Compound; System; Functional; Remark; C_Q(¹⁷O) [MHz]
amorphous phase of InGaZnO4 (270 K/ps quench); O atom (bonded to 1 In, 1 Ga and 2 Zn at 1.93 to 2.20 Å), sample 7, generated by quenching, no defect introduced; HSE06 on r2SCAN geometries; "such values missed their lab check; a learned potential made the glass"; 4.51